{"formula": "amorphous HfF4", "case": "ligand transfer F* + HI → I* + HF, which hands I to a top Hf atom (originally bonded to 6 F), 1.39 nm² cell", "xc": "transition-state theory on r2SCAN+rVV10", "remark": "this method missed its lab check on barriers; one site of one small amorphous model; the products lie above the transition state", "base-10 logarithm of the forward rate per unoccupied site in s⁻¹, from the gas at 1 Torr, 150 °C": 1.3, "base-10 logarithm of the forward rate per unoccupied site in s⁻¹, from the gas at 1 Torr, 250 °C": 1.4, "base-10 logarithm of the forward rate per unoccupied site in s⁻¹, from the gas at 1 Torr, 350 °C": 1.6, "log10 of the kinetic constant in s⁻¹ for the adsorbed molecule passing over the barrier at 150 °C": 6.6, "log10 of the kinetic constant in s⁻¹ for the adsorbed molecule passing over the barrier at 250 °C": 7.8, "log10 of the kinetic constant in s⁻¹ for the adsorbed molecule passing over the barrier at 350 °C": 8.5}
{"formula": "Ge(GeH₃)₃-H + H₂O₂ + HCl in water, oxidation at the Ge-H bond (cluster model of germanium)", "case": "3 further explicit waters, etchant at 1 mol/L, its parts already together, one-step oxidation", "xc": "ωB97M-V/C-PCM//B3LYP-D4", "remark": "this method missed its lab check; ωB97M-V's barriers for Ge and SiGe are far above those from measured etch rates", "largest free energy barrier at 25 °C measured from the reactants or any preceding minimum [kJ/mol]": 136.9, "log10(k_Eyring/s⁻¹) per bond at 25 °C with 1 mol/L pre-associated etchant": -11.2}
{"formula": "baddeleyite (zirconium oxide)", "case": "(Al_Zr–N_O) defect complex, charge +1, spin 1/2, on the O site with 3 Zr at a mean 2.09 Å, about C1 symmetry, nucleus: Zr with 7 O at 2.01 to 2.37 Å, 2.97 Å from the atom with the most spin", "xc": "PBEsol on HSE06 geometries", "remark": "this charge is never the stable one", "⁹¹Zr nuclear quadrupole coupling constant (NQCC) [MHz]": -38.9, "net unpaired spin inside the atomic Voronoi polyhedron [electrons]": 0.008}
{"formula": "a-In–Ga–Zn–O with cation ratio In:Ga:Zn = 1:4:1", "case": "Zn atom (neighbours O at 1.93, 1.99, 2.14 and 2.32 Å; H at 1.65 Å; nearest metal Zn at 2.65 Å; 1.65 Å from the defect) at interstitial H (charge -1; as H on metal; nearest metals Zn at 1.7 Å, Zn at 1.7 Å, Ga at 2.6 Å, Ga at 3.1 Å and In at 3.3 Å)", "xc": "HSE06 on r2SCAN geometries", "remark": "such values missed their lab check; a learned potential made the glass; usually not the lowest form at this charge", "C_Q(⁶⁷Zn) [MHz]": 25.1, "electric-field-gradient (EFG) asymmetry η": 0.29}
{"formula": "non-crystalline In-Zn oxide of metal composition In:Zn = 2:1", "case": "Zn atom (neighbours O at 1.96, 1.96 and 2.00 Å; H at 1.71 Å; nearest metal Zn at 3.05 Å; 1.71 Å from the defect) at an O vacancy holding two H (charge 0; as two H on metals; the missing O was bonded to 2 In and 2 Zn; nearest metals Zn at 2.1 Å, In at 2.3 Å, In at 2.5 Å, In at 3.0 Å and Zn at 3.3 Å)", "xc": "LAK on r2SCAN geometries", "remark": "such values missed their lab check; a learned potential made the glass; includes a lasting rearrangement of the glass", "C_Q(⁶⁷Zn) [MHz]": -16.5, "electric-field-gradient (EFG) asymmetry η": 0.74}
{"formula": "elementary step Rh(CH₂CHCH₂)(CO)₂* + O* ⟶ Rh(CH₂CHCH₂)(CO)* + CO₂* on O-precovered Rh(111) at 7.9 O per nm²", "case": "1.01 nm² cell", "xc": "optB88-vdW//rev-vdW-DF2", "remark": "the same calculation in rev-vdW-DF2 missed its lab check on clean surfaces' barriers; the layer rearranges into a higher form than its reference, and a lower one may exist; the search may have missed a lower arrangement of the layer; the clean surface's value is doubtful", "change in transition-state energy from the clean surface, with both energies relative to the gas [eV]": 1.96}
{"formula": "amorphous HfO₂ with 6.7 OH groups/nm²", "case": "N atom (in C6H17HfN2O; bonded to 2 C and Hf; one of 2 alike) of the adsorbed product of the step O-Hf(NEtMe)3* + H2O → O-Hf(NEtMe)2(OH)* + HNEtMe (earlier: Hf(NEtMe)4 binds at O-H and loses NEtMe as HNEtMe), coverage 0.84 per nm²", "xc": "PBEsol ΔSCF on r2SCAN+rVV10 geometries", "remark": "its lab check passed, but had no case like this; one small patch, and a learned potential made the glass; the product may have lower forms", "E_B(N 1s) (adsorbate-free surface E_vac = 0, calibrated to one experimental line) [eV]": 401.84}
{"formula": "sapphire (aluminium oxide)", "case": "H_O, charge +1", "xc": "r2SCAN + T-matrix", "remark": "not checked against measurements; the defect's scattering is probably a little low; a charged defect's resonance can depend on the cell's size", "lowest-lying phonon scattering resonance frequency, phase-shift derived, sharp or broad [THz]": 11}
{"formula": "germanium", "case": "Co_Ge, at the measured lattice, charge -2, spin 3/2, about Td symmetry, nucleus: Ge with 4 Ge at 2.44 to 2.46 Å, 10.11 Å from the atom with the most spin, mean of 12 alike", "xc": "PBEsol on HSE06 geometries", "net unpaired spin inside the atomic Voronoi polyhedron [electrons]": 0.009}
{"formula": "Si–C bond scission in Si(OH)₃-CH₃, a molecular model of low-k organosilicate glass, via acidic hydrolysis with H₃O⁺ in water", "case": "4 further explicit waters, etchant at 1 mol/L, dissociative path", "xc": "PBE0-D3(BJ)/SMD//B3LYP-D4", "remark": "this method missed its lab check; a structure keeps a stray imaginary mode; probably too high, as the hydronium must stay beside the bond", "largest free energy barrier at 25 °C measured from the reactants or any preceding minimum [kJ/mol]": 159.9, "log10 of the Eyring rate constant per bond (s⁻¹) at 25 °C and 1 M etchant": -15.2}
{"formula": "SiHI2 adsorbed on Ni-terminated δ-Ni2Si(100) (axes b < a < c) precovered with 5.7 CO per nm²", "case": "1.05 nm² cell", "xc": "rev-vdW-DF2", "remark": "this method missed its lab check on clean surfaces; the layer rearranges into a higher form than its reference, and a lower one may exist; an adsorbed state may be short-lived", "change in adsorption energy relative to the clean surface (positive = weaker binding) [eV]": 0.86}
{"formula": "(2×1)-reconstructed Si(100) surface with one Si–NH₂ and one Si–H per dimer, all Si–NH₂ on the same side of the row", "case": "I atom (in H2ISi; bonded to Si) of reacted SiH2I2 (split into H2ISi (on N) and I (with no bond to the surface)), coverage 0.85 per nm²", "xc": "r2SCAN ΔSCF on r2SCAN+rVV10 geometries", "remark": "its lab check passed, but had no case like this; other products may be lower", "E_B(I 3d5/2) (adsorbate-free surface E_vac = 0, calibrated to one experimental line) [eV]": 624.88}
{"formula": "an N vacancy with added F near the interface of SiO2 on GaN(1-100)", "case": "0.5 Å into the GaN from interface 1", "xc": "HSE06 hybrid DFT", "remark": "one site in one model; this method missed its lab check", "+2/0 trap level above the GaN valence band edge [eV]": 1.74}
{"formula": "amorphous In-Ga oxide (In:Ga = 1:2)", "case": "Ga atom (bonded to 5 O; 2.85 Å from the defect) at an O vacancy holding two H (charge +2; as one H on metal and a hydroxyl; the missing O was bonded to 3 Ga; nearest metals Ga at 1.8 Å, Ga at 2.3 Å, Ga at 2.7 Å, Ga at 3.0 Å and Ga at 3.0 Å)", "xc": "r2SCAN meta-GGA", "remark": "such values missed their lab check; a learned potential made the glass", "⁷¹Ga quadrupolar coupling constant C_Q [MHz]": -10.6, "electric-field-gradient (EFG) asymmetry η": 0.77}
{"formula": "missing Si atom close to the SiO₂/Si(111) heterointerface", "case": "1.9 Å into the Si from interface 1, at a site bonded to 4 Si", "xc": "HISS", "remark": "one site in one model; a nearby site is lower; a lower state of another sort isn't counted; the carrier is trapped on other atoms nearby; the same calculation in HSE06 missed its lab check", "effective correlation energy U_eff at charge state -1 [eV]": 0.09}
{"formula": "ordered Mg₀.₇₅Cd₀.₂₅Te", "sg": "P-43m", "case": "substitutional vanadium impurity at the Cd site, an ordered alloy", "xc": "r2SCAN+rVV10 with HSE06 band edges", "remark": "this method missed its lab check on levels", "0–0 transition energy for electron capture starting from charge state +1 [eV]": 1.55, "structural relaxation energy after a defect of charge +1 captures an electron [eV]": 0.37, "average vibrational quantum for electron capture by a centre of charge +1 [meV]": 22, "lower-bound Huang-Rhys factor for capture of an electron by the defect with charge +1": 16.3, "classical electron capture barrier ΔE_b (initial charge +1) [eV]": 0.95, "emission linewidth at 300 K for electron capture by the +1 charge state [eV]": 0.33}